compound	space group	theory	frequency of the lowest Γ-point optical mode (negative values denote imaginary frequencies) [cm⁻¹]
bismuth indium nickel oxide (BiInNi2O6)	R3	PET-OMat-S (machine-learned potential)	133.3